DFT (PBEsol) gives tetragonal Pd<sub>2</sub>Pt<sub>2</sub>Al (I4/mmm) a volume of 14 A^3/atom.
DFT (PBEsol) gives NaLiSn2Cl6 (R3) a volume of 26 A^3/atom.
DFT (PBEsol) gives orthorhombic CaYAg<sub>2</sub>Ga<sub>4</sub> (Amm2) a volume of 19 A^3/atom.
DFT (PBEsol) predicts that triclinic Nb<sub>2</sub>Ga<sub>3</sub> (P-1) (remark: doubtful: it relaxed to a cell whose proportions differ from the given one's by over 8%) has a volume of 16 A^3/atom.